DFT results

Al6SbAs5 (Cm) was studied in r²SCAN (remark: without LO-TO splitting), where its top optical phonon equals 399 cm⁻¹.
InMnGaF6 (P312, no. 149) (-1.5% biaxial strain parallel to (0001)) was studied in PET-OMat-S (machine-learned potential), where its volume equals 17.1 Å³ per atom.
Within HSE, Mg3Hf5ZrN3 (Cm, no. 8) is found to have an energy of formation of -0.89 eV per atom.
ordered In0.6Al0.4As0.6Sb0.4 (R3m, no. 160) was studied in GGA-PBEsol, where its bulk modulus equals 54 GPa.
BaAu2Ga2 (I4/mmm, no. 139) (uniaxially strained by +1.5% along [001]) was studied in HSE, where its volume equals 23.6 Å³ per atom.
chalcopyrite CdSnAs2 (I-42d) was studied in MACE-MPA-0+D3(BJ) (machine-learned potential), where its volume equals 28.3 Å³ per atom.
InGa6P7 (R3m, no. 160) (-1% biaxial strain parallel to (0001)) was studied in DFT-LDA, where its computed smallest direct gap equals 1.179 eV.
rock-salt lead selenide (Fm-3m, no. 225) (applied [001]–[110] shear of +3.6%) was studied in r²SCAN (remark: without LO-TO splitting), where its top optical phonon equals 41 cm⁻¹. In the lab, unstrained PbSe (NaCl type, Fm-3m) shows a zone-centre TO phonon of 44 cm⁻¹ (77 K).
ordered SrS0.5Se0.5 (P4/mmm, no. 123) (-2.25% biaxial strain parallel to (110), zero out-of-plane strain) was studied in HSE, where its computed band gap equals 3.14 eV.
BaY (Cmmm, no. 65) was studied in GGA-PBEsol, where its lowest optical phonon at the zone centre (negative if imaginary) equals -41.09 cm⁻¹.
Within PET-MAD-S 1.6+D3(BJ) (machine-learned potential), ZrSSe (P3m1, no. 156) (+3% biaxial strain parallel to (0001)) is found to have a volume of 25.2 Å³ per atom.
Within SevenNet-0 (machine-learned potential), MnCu2Ga (P4/mmm) (remark: not the ground state; without LO-TO splitting) is found to have a top optical phonon of 217 cm⁻¹.